First-principles data

We ran rVV10 on I incorporated on the S sublattice (I_S) (site 4 of 4) in 6R-tantalum(IV) sulfide (1/16 substitution) and found that its substitution energy is 1.06 eV.